DFT results

compound  symmetry  case  method  result
Ta8Nb3  C2/m  -3% biaxial strain in the (001) plane  SevenNet-l3i5 (machine-learned potential)  strain energy per atom 11.95 meV/atom; half-trace of the in-plane stress tensor (compression negative) -3.690 GPa
Cu₄Ir₅Ni  P3m1  -  SevenNet-0 (machine-learned potential)  formation energy from the elements 0.09 eV atom⁻¹